Computed values

Calculations on Ca3MgB8O16 in P21 with r²SCAN yield a magnetic moment of 0.00 μB per atom.
With r²SCAN, we obtain for BaSr3In6Ga2Ge15 in R3 a magnetic moment of 0.00 μB per atom.